Computed values

compound; space group; theory; volume per atom [A^3/atom]
Ca₄SiO₂; Cmmm, no. 65; DFT-r2SCAN; 21.4